Task: estimate the GGA-PBEsol result for Al3 Ga1 Se6 (R3, #146).
Answer: electron effective mass m* 0.07 mₑ